Computed values

compound  system  method  remark  result
bare tungsten(110)  reaction SiH3(NiPr2) → SiH2(NiPr2)* + H* (SiH3(NiPr2) = (diisopropylamino)silane) at a full inhibitor layer of butanethiol (bound by BuSH → C4H9S* + ½ H2; 6.1 per nm²), less one molecule per cell,, 1.48 nm² cell  rev-vdW-DF2//r2SCAN+rVV10  not checked against measurements; the reference layer relaxed to a lower form  E(adsorbed products) − E(separated reactants) 0.28 eV
(0001)-oriented wurtzite ZnO with a hydroxyl-terminated surface carrying 5.6 bridged OH groups/nm²  reaction O-[C3H9Si]* + MoCl5 → O-MoCl4* + [C3H9Si]Cl at a full inhibitor layer of (dimethylamino)trimethylsilane (bound by SiMe3(NMe2) + H* → SiC3H9* + C2H7N; 2.8 per nm²), 1.44 nm² cell  HSE06-D3(BJ)//r2SCAN+rVV10  not checked against measurements; a surface atom is drawn up, over an unknown barrier; may be too low, as electrons probably enter the slab's coarsely sampled conduction band; other bonds change too; the polar slab has an unscreened field  E(adsorbed products) − E(separated reactants) -2.49 eV; E(separated products) − E(separated reactants) -2.45 eV
Si(100)(2×1) saturated with one NH2/H pair per dimer (all NH2 on one side of the row)  reaction Si-H* + Ru(dmbd)(CO)3 → Si-Ru(CO)3(dmbd·H)* (Ru(dmbd)(CO)3 = tricarbonyl(2,3-dimethylbutadiene)ruthenium), 1.18 nm² cell  rev-vdW-DF2//r2SCAN+rVV10  not checked against measurements  E(adsorbed products) − E(separated reactants) 0.02 eV
MoOF4-reacted amorphous MoO3 (4.1 OH/nm², molybdenum native-oxide model), i.e. after O-H* + MoOF4 → O-MoOF3* + HF  reaction MoOF3* + H2 → MoHF3(OH)*, 1.46 nm² cell  optB88-vdW//r2SCAN+rVV10  not checked against measurements; one patch of a glass that a learned potential made; the precursor's own reaction is doubtful  E(adsorbed products) − E(separated reactants) 1.05 eV
amorphous HfO2 with an OH density of 6.7 nm⁻² and an adsorbed O-Ru(cymene)(chd·H)* left by O-H* + Ru(cymene)(chd)  reaction Ru(cymene)(chd·H)* + H2 → Ru(chd·H)(H2)* + cymene (with the co-reactant's H-H bond parted), 1.19 nm² cell  HSE06-D3(BJ)//r2SCAN+rVV10  not checked against measurements; a structure isn't fully relaxed; one patch of a glass that a learned potential made  E(adsorbed products) − E(separated reactants) -0.09 eV; E(separated products) − E(separated reactants) 0.86 eV; ΔE, separated reactants → separated products, annealed surface 0.34 eV; reaction energy for desorption of the gaseous product 0.95 eV
bare Cu(111)  reaction RuO4 → RuO3* + O* at a full inhibitor layer of 1-octanethiol (bound by OctSH → C8H17S* + ½ H2; 6.1 per nm²), less one molecule per cell,, 1.48 nm² cell  optB88-vdW//r2SCAN+rVV10  not checked against measurements  E(adsorbed products) − E(separated reactants) -2.00 eV
amorphous Al2O3 surface bearing 7.2 OH groups per nm²  reaction MoCl5 → MoCl4* + Cl* at a full inhibitor layer of pinacolborane (bound by HBpin + H* → BC6H12O2* + H2; 2.7 per nm²), less one molecule per cell,, 1.11 nm² cell  optB88-vdW//r2SCAN+rVV10  not checked against measurements; one patch of a glass that a learned potential made; the slab has a lower form  E(adsorbed products) − E(separated reactants) -0.91 eV
fully OH-covered 4H-SiC(0001) with one OH on each top Si site  reaction Ru(PhEt)(Et-chd) → Ru(PhEt)* + Et-chd (with further changes of bonds; Ru(PhEt)(Et-chd) = (1-ethyl-1,4-cyclohexadiene)(ethylbenzene)ruthenium), 0.98 nm² cell  rev-vdW-DF2//r2SCAN+rVV10  not checked against measurements; on the hexagonally stacked one of this polytype's two terraces  ΔE, separated reactants → separated products, annealed surface 1.66 eV
amorphous SiO2 surface bearing 4.1 OH groups per nm²  reaction O-H* + Ru(EtCp)(NC4H4) → O-Ru(EtCp)* + pyrrole (Ru(EtCp)(NC4H4) = (ethylcyclopentadienyl)(pyrrolyl)ruthenium) at a full inhibitor layer of (dimethylamino)trimethylsilane (bound by SiMe3(NMe2) + H* → SiC3H9* + C2H7N; 2.8 per nm²), less one molecule per cell,, 1.45 nm² cell  r2SCAN+rVV10  not checked against measurements; one patch of a glass that a learned potential made; the slab has a lower form  E(adsorbed products) − E(separated reactants) -0.20 eV; E(separated products) − E(separated reactants) 1.08 eV
bare Ru(0001)  reaction Ru(EtCp)2 → C14H17Ru* + H* (by C-H scission; Ru(EtCp)2 = bis(ethylcyclopentadienyl)ruthenium) at a full inhibitor layer of acetone (bound by acetone → C3H5O* + ½ H2; 4.4 per nm²), less one molecule per cell,, 1.57 nm² cell  rev-vdW-DF2//r2SCAN+rVV10  not checked against measurements; the inhibitors move aside, over an unknown barrier  E(adsorbed products) − E(separated reactants) -0.59 eV
bare rhodium(111)  reaction [C6H5N]H* + Ru(EtCp)2 → [C6H5N]Ru(EtCp)* + EtCpH (Ru(EtCp)2 = bis(ethylcyclopentadienyl)ruthenium) at a full inhibitor layer of aniline (bound by aniline → C6H6N* + ½ H2; 3.0 per nm²), less one molecule per cell,, 0.99 nm² cell  optB88-vdW//r2SCAN+rVV10  not checked against measurements; its electronic state is in doubt; r2SCAN+rVV10's magnetism here may be an artefact  E(adsorbed products) − E(separated reactants) 0.66 eV
0.50 ML O/Mo(110) in the (2×1) phase (3-fold hollow sites)  reaction [C4H9S]* + MoO2Cl2 → Cl* + [C4H9S]MoO2Cl at a full inhibitor layer of butanethiol (bound by BuSH → C4H9S* + ½ H2; 5.0 per nm²), 1.82 nm² cell  rev-vdW-DF2//r2SCAN+rVV10  not checked against measurements  E(adsorbed products) − E(separated reactants) 0.86 eV
bare cubic-phase TaN(100) with a distortion  reaction HfCp(OMe)3 → C8H13HfO3* + H* (by C-H scission, with the H going to the surface's N; HfCp(OMe)3 = (cyclopentadienyl)trimethoxohafnium), 1.54 nm² cell  RPBE//r2SCAN+rVV10  not checked against measurements; a structure isn't fully relaxed; its electronic state is in doubt; the ideal slab's distortion is peculiar to this cell  ΔEr for forming the adsorbed products from the non-interacting reactants, with the surface annealed -0.29 eV
bare NiAl(110)  reaction Hf(MeCp)2Me(OMe) → C14H19HfO* + H* (by C-H scission; Hf(MeCp)2Me(OMe) = methoxo(methyl)bis(methylcyclopentadienyl)hafnium), 0.92 nm² cell  optB88-vdW//r2SCAN+rVV10  not checked against measurements  E(adsorbed products) − E(separated reactants) -0.87 eV
hydroxylated h-La2O3(0001) with 10.0 OH nm⁻²  reaction [C4H9S]* + HfCl4 → Cl* + [C4H9S]HfCl3 at a full inhibitor layer of butanethiol (bound by BuSH + OH* → C4H9S* + H2O; 5.8 per nm²), less one molecule per cell,, 1.20 nm² cell  HSE06-D3(BJ)//r2SCAN+rVV10  not checked against measurements; other bonds change too; the slab has a lower form; the surface has many forms, and lower ones may exist  E(separated products) − E(separated reactants) 0.39 eV
wz-CoO(0001) with 5.7 bridging OH nm⁻², as a model of the native oxide on cobalt  reaction C4H9S* → C4H8 + SH* at a full inhibitor layer of butanethiol (bound by BuSH + OH* → C4H9S* + H2O; 5.7 per nm²), 1.40 nm² cell  rev-vdW-DF2//r2SCAN+rVV10  r2SCAN+rVV10 missed its lab check on layers' densities and losses; a structure isn't fully relaxed; this method nearly closes the oxide's gap  heat of reaction at the DFT energy level (ΔE), to adsorbed products 0.97 eV; reaction energy including product desorption 1.14 eV; reaction energy for desorption of the gaseous product 0.17 eV
H/Co(0001) (θ = 1 ML, fcc hollows)  reaction Ru(EtCp)2 → Ru(EtCp)* + EtCp* (Ru(EtCp)2 = bis(ethylcyclopentadienyl)ruthenium), 0.84 nm² cell  rev-vdW-DF2//r2SCAN+rVV10  not checked against measurements  E(adsorbed products) − E(separated reactants) 0.69 eV
clean (001) surface of C54-TiSi2  reaction C5H13O2Si* + H2O → C5H14O3Si + H* at a full inhibitor layer of trimethoxy(propyl)silane (bound by Si(nPr)(OMe)3 → SiC5H13O2* + CH3O*; 1.3 per nm²), 1.57 nm² cell  optB88-vdW//r2SCAN+rVV10  r2SCAN+rVV10 missed its lab check on layers' densities and losses; other bonds change too; the slab has a lower form  E(adsorbed products) − E(separated reactants) -0.81 eV; E(separated products) − E(separated reactants) 0.93 eV; reaction energy for desorption of the gaseous product 1.74 eV
bare TiN(100)  reaction [C4H10N]* + MoO2Cl2 → Cl* + [C4H10N]MoO2Cl* at a full inhibitor layer of butylamine (bound by BuNH2 → C4H10N* + ½ H2; 5.6 per nm²), less one molecule per cell,, 1.78 nm² cell  r2SCAN+rVV10  not checked against measurements; in the adsorbed product the ligand only bridges to the surface  E(adsorbed products) − E(separated reactants) -4.79 eV
β-Si3N4(0001) surface with 6.0 Cl atoms and 6.0 NH groups per nm²  reaction N-H* + HfCl4 → N-HfCl3* + HCl, 1.50 nm² cell  ωB97M-V//r2SCAN+rVV10  not checked against measurements  E(adsorbed products) − E(separated reactants) 1.59 eV; E(separated products) − E(separated reactants) 1.75 eV; reaction energy for desorption of the gaseous product 0.16 eV
hydroxylated monoclinic ZrO2(-111), with 4.5 bridging OH per nm², carrying the product of O-H* + Ru(cymene)(chd) → O-Ru(cymene)(chd·H)*  reaction Ru(cymene)(chd·H)* + H2 → RuH(cymene)(chd·H)* + H* (with that H on an atom that held the fragment), 1.33 nm² cell  HSE06-D3(BJ)//r2SCAN+rVV10  not checked against measurements  E(adsorbed products) − E(separated reactants) -0.24 eV
Cu2O(100) with 5.6 bridging OH per nm² (a model of copper's native oxide), carrying the product of O-H* + Ru(dmpd)2 → O-Ru(dmpd)* + Hdmpd  reaction Ru(dmpd)* + H2 → RuH* + Hdmpd, 1.43 nm² cell  rev-vdW-DF2//r2SCAN+rVV10  not checked against measurements; the precursor's own reaction is doubtful; the reference surface relaxed to a lower form  E(adsorbed products) − E(separated reactants) -0.15 eV; E(separated products) − E(separated reactants) 2.49 eV; ΔE, separated reactants → separated products, annealed surface 1.80 eV; reaction energy for desorption of the gaseous product 2.64 eV
amorphous WO3 with 4.1 OH per nm² (a model of tungsten's native oxide), carrying the product of O-H* + Ru(cymene)(chd) → O-Ru(chd)(cymene·H)*  reaction Ru(chd)(cymene·H)* + H2 → RuH(chd)* + cymene·H2 (with further changes of bonds), 1.46 nm² cell  HSE06-D3(BJ)//r2SCAN+rVV10  not checked against measurements; one patch of a glass that a learned potential made; other bonds change too  E(adsorbed products) − E(separated reactants) -0.59 eV; E(separated products) − E(separated reactants) 1.04 eV; reaction energy for desorption of the gaseous product 1.63 eV
bare CoSi2(111), ending in a Si-Co-Si trilayer  reaction C5H14NSi* → CH3* + C4H11NSi* at a full inhibitor layer of (dimethylamino)trimethylsilane (bound by SiMe3(NMe2) → SiC5H14N* + H*; 2.7 per nm²), 1.10 nm² cell  optB88-vdW//r2SCAN+rVV10  r2SCAN+rVV10 missed its lab check on layers' densities and losses; the products may lie far above their lowest places  heat of reaction at the DFT energy level (ΔE), to adsorbed products 0.48 eV
bare iridium(111)  reaction HfCp(NMe2)3 → C11H22HfN3* + H* (by C-H scission; HfCp(NMe2)3 = (cyclopentadienyl)tris(dimethylamido)hafnium), 1.02 nm² cell  rev-vdW-DF2//r2SCAN+rVV10  not checked against measurements  E(adsorbed products) − E(separated reactants) -2.96 eV